Computed values

crystal; case; method; remark; result
the reaction ZrCpCl2* + AlH3Cl* → ZrHCpCl2* + AlH2Cl* on Al-terminated D023-ZrAl3(110); -; optB88-vdW//rev-vdW-DF2; this method puts whole depositions too far uphill; reaction energy (each species adsorbed separately) -0.52 eV
reaction Rh(cyclo[CH2CH2CHCHCH2CHCHCH])(Cp)* → Rh(Cp)* + cyclo[CH2CH2CHCHCH2CHCHCH]* on Rh(100); -; rev-vdW-DF2; "this method puts whole depositions too far uphill; an adsorbate's ring lies on the surface, and has nearly left its metal"; reaction energy (each species adsorbed separately) -0.51 eV
H-terminated Ge(111) (one H per surface Ge atom); "etch step (*Ge)GeF3 + HF(g) + HF(g) → *GeH + GeF4(g) + HF(g) (HF breaking the last Ge-Ge back bond, with a second HF as the proton's relay; once the site has reacted with 2 HF), 1.25 nm² cell"; r²SCAN+rVV10; "not checked against measurements; may include the relief of strain in an etched pit; other bonds change too; the product probably lies well above its usual form"; reaction energy (from the separated reactants to the separated products) 1.37 eV
*CH2OH → *CHOH + *H over Ir(100); -; rev-vdW-DF2; not checked against measurements; reaction energy (each species adsorbed separately) -0.57 eV
Si30C10O55H30 supercell representing OSG (SiCOH) with 1 terminal methyl per 3 Si; reaction Si-O + CH3OH → Si-OCH3 + H-O of one molecule with one Si-O bond, lowest found in a search over such bonds; r²SCAN+rVV10; "this method missed its lab check on reaction energies; the glass is a bond-switching model"; reaction energy (from the free gas and the empty glass, negative if favourable) -0.80 eV
reaction MoBr* + H* → Mo* + HBr* on Mo/Si-terminated tetragonal MoSi2(110); -; optB88-vdW//rev-vdW-DF2; this method puts whole depositions too far uphill; reaction energy (each species adsorbed separately) 1.93 eV
amorphous SiO2 with 4.1 OH/nm²; "reaction O-H* + O-SiI3* → (O)2SiI2* + HI (later ligand exchange; following O-H* + SiI4 → O-SiI3* + HI; the grafted Si is bonded to one O of the surface), 1.45 nm² cell"; HSE06-D3(BJ)//r²SCAN+rVV10; "not checked against measurements; one patch of a glass that a learned potential made"; "reaction energy (to the separated products) 0.58 eV; reaction energy (to the adsorbed products, before desorption) 0.13 eV; desorption energy of the gaseous product 0.46 eV"
surface reaction AlI3* → AlI2* + I* over η2-CuAl(001) (Al/Cu termination, b < c < a setting); -; rev-vdW-DF2; this method puts whole depositions too far uphill; reaction energy (each species adsorbed separately) -0.08 eV
reaction HfCp2Cl* → HfCp2* + Cl* on Hf/N-terminated HfN(100); -; RPBE//rev-vdW-DF2; this method puts whole depositions too far uphill; reaction energy (each species adsorbed separately) -0.35 eV
a-InGaZnO4; reaction Zn-O + HBr → Zn-Br + H-O of one molecule with one Zn-O bond, at one 1.97 Å bond picked for a low product, with the attacked Zn bonded to 4 O, and the leaving O to 2 Zn and 2 In at angles of 84°, 113° and 166° to the bond; r²SCAN+rVV10; "this method missed its lab check on reaction energies; a learned potential made the glass; other bonds change too; the search is unsure in glasses with a metal; the molecule falls apart with no barrier; the attacked bond doesn't fully break"; reaction energy (from the free gas and the empty glass, negative if favourable) -0.96 eV
the reaction HCOOH* → COOH* + H* on Mo(110) precovered with 2.7 N(CH3)2 per nm²; 1.12 nm² cell; RPBE//rev-vdW-DF2; not checked against measurements; reaction energy (each species adsorbed separately) -0.86 eV
a-ZnSnO3; reaction Zn-O + HF → Zn-F + H-O of one molecule with one Zn-O bond, at one 2.07 Å bond picked for a low transition state, with the attacked Zn bonded to 4 O, and the leaving O to 3 Zn and 1 Sn at angles of 97°, 111° and 125° to the bond; r²SCAN on r²SCAN+rVV10 geometries; "the same calculation in r2SCAN+rVV10 missed its lab check on reaction energies; a learned potential made the glass; other bonds change too; the search is unsure in glasses with a metal; the molecule falls apart with no barrier; includes a lasting rearrangement of the glass"; reaction energy (from the free gas and the empty glass, negative if favourable) -0.49 eV
Si-rich hydrogenated amorphous silicon nitride (a-SiN:H, 13 at.% H, Si52N56H16 supercell); reaction Si-H + H2 → Si-H + H2 of one molecule with one Si-H bond, lowest found in a search over such bonds; rev-vdW-DF2 on r²SCAN+rVV10 geometries; "the same calculation in r2SCAN+rVV10 missed its lab check on reaction energies; the glass is a bond-switching model; an exchange, so it measures only a rearrangement of the glass"; reaction energy (from the free gas and the empty glass, with the by-product removed to the gas, negative if favourable) 0.00 eV
the reaction Ti(HN(CH3)2)CpN* → TiCpN* + HN(CH3)2* on N/Ti-terminated TiN(100); -; RPBE//rev-vdW-DF2; this method puts whole depositions too far uphill; reaction energy (each species adsorbed separately) -0.09 eV
the reaction SiOCH(CH3)2* → CH3CH(CH3)O* + Si* on Si/Ti-terminated Ti5Si3(0001); -; rev-vdW-DF2; "not checked against measurements; the program warned about an electronic state"; reaction energy (each species adsorbed separately) -1.31 eV
amorphous GeSe; reaction Ge-Ge + H2 → Ge-H + H-Ge of one molecule with one Ge-Ge bond, at one 2.72 Å bond picked as typical, with the attacked Ge bonded to 2 Se and 1 Ge, and the leaving Ge to 2 Se and 2 Ge at angles of 114°, 115° and 127° to the bond; rev-vdW-DF2 on r²SCAN+rVV10 geometries; "the same calculation in r2SCAN+rVV10 missed its lab check on reaction energies; a learned potential made the glass"; reaction energy (from the free gas and the empty glass, negative if favourable) 0.60 eV
4H-polytype SiC, (0001) surface with bilayer steps, remaining dangling bonds terminated by H; reaction CH3* + H* → CH4(g) (recombinative desorption) at an atom of a step's edge and a top atom bonded to it (C-CH3 and Si-H), 2.62 nm² cell; RPBE//r²SCAN+rVV10; not checked against measurements; reaction energy (to the separated products) 1.10 eV
reaction HfCpCl3* + SiCl3* → HfCpCl2* + SiCl4* on Si-terminated HfSi(210) (axes b < c < a); -; r²SCAN+rVV10//rev-vdW-DF2; this method puts whole depositions too far uphill; reaction energy (each species adsorbed separately) 1.77 eV
dissociation of adsorbed SiF3I into SiF2I* and F* on Si-terminated Mo5Si3(110); -; r²SCAN+rVV10//rev-vdW-DF2; not checked against measurements; reaction energy (each species adsorbed separately) -0.55 eV
RuAl(110) with 4.0 Cl per nm² on its terrace; etch step *RuCl + *Cl → RuCl2(g) (the Ru is an adatom, and takes Cl from the terrace), 1.00 nm² cell; r²SCAN+rVV10; "not checked against measurements; its electronic state is in doubt; r2SCAN+rVV10's magnetism here may be an artefact"; reaction energy (to the adsorbed product in its lowest form found) 0.28 eV
Ta(CH3)3(NH)Cl2(ads) → Ta(CH3)2(NH)Cl2(ads) + CH3(ads) on ε-TaN(10-11) (N termination); -; r²SCAN+rVV10//rev-vdW-DF2; this method puts whole depositions too far uphill; reaction energy (each species adsorbed separately) -1.83 eV
CH3CH(CH3)NCHCHNC(CH3)CH3* → CH3C(CH3)NCHCH* + CH3CH(CH3)N* on Al-terminated Ni2Al3(10-11); -; rev-vdW-DF2; not checked against measurements; reaction energy (each species adsorbed separately) -0.45 eV
dissociation of adsorbed HCOOH to adsorbed CHOH and O on Ru(10-15) with 1.8 preadsorbed acetylacetonate ligands per nm²; 1.69 nm² cell, acac: acetylacetonate; optB88-vdW//rev-vdW-DF2; not checked against measurements; reaction energy (each species adsorbed separately) -0.62 eV
β-PbF2(111) slab; ligand transfer F* + Si(CH3)4 → CH3* + SiF(CH3)3, which hands CH3 to a top Pb atom (originally bonded to 7 F), 1.35 nm² cell; ωB97M-V//r²SCAN+rVV10; "not checked against measurements; a surface atom is also pulled from its site; may include a rearrangement of the surface"; "reaction energy (from the separated reactants to the separated products) 0.80 eV; reaction energy (from the separated reactants to the adsorbed products, before desorption) 0.24 eV; desorption energy of the gaseous product 0.56 eV"